First-principles data

| formula | space group | case | method | result | measured |
|---|---|---|---|---|---|
| trigonal Rb2Bi2Mn2O7 | P-3m1 | - | r2SCAN | total magnetic moment per atom 0.61 Bohr magnetons per atom | - |
| trigonal TlCrS2O8 | P321 | - | PBE+U | a 5.150 Å; cell length c 8.312 Å | - |
| 8H-ZnS | P63mc | - | PBEsol | orientationally averaged effective hole mass (harmonic average) 0.387 mₑ | ZnS (phase not stated): hole mass = 0.58 m_e (300 K, zincblende and wurtzite not distinguished) |
| β-Ge3N4 | P6_3/m | +2% biaxial strain in the (0001) plane | PBE0@PBE | theoretical energy gap 3.48 eV | - |
| cubic Ru3Pt | Pm-3m | - | PET-OMAD-S (machine-learned potential) | polycrystalline longitudinal elastic wave velocity v_l 6.189 km s⁻¹; transverse sound velocity v_t of the polycrystalline aggregate 3.654 km s⁻¹; Debye temperature from elastic constants 503.7 K | - |
| rhombohedral InAlO3 | R3m | - | PBE | G_VRH 86.03 GPa; Young's modulus (Voigt–Reuss–Hill average) 223.0 GPa; C11 285.3 GPa; C12 140.8 GPa; C13 121.4 GPa | - |
| NbSnS2Se2 | Cm | +1.8% shear strain between [010] and [100] | r²SCAN+D3(BJ) | mean NN distance 2.523 Å; shortest Se–neighbor distance in the first coordination shell 2.602 Å; distance from selenium to the furthest atom in its first coordination sphere 2.781 Å | - |
| tetragonal GaBi | P4/mmm | on the lattice of GaSb | PBE | theoretical energy gap 0.00 eV | - |
| tetragonal ordered CdS0.5Se0.5 | P-4m2 | +1.5% biaxial strain in the (001) plane | PBE0@PBE | theoretical energy gap 2.30 eV | - |
| wurtzite AlSb | - | - | revPBE | lowest q = 0 optical phonon frequency ν_opt (minus sign if imaginary) 51.47 cm⁻¹ | - |
| NbTe2 | - | isolated sheet | PBEsol | work function Φ 5.05 eV | - |
| orthorhombic ordered PdGe0.5Si0.5 | Pmn2_1 | +0.75% uniaxial strain along [001] | SevenNet-0 (machine-learned potential) | V/N 15.7 Å³ per atom | - |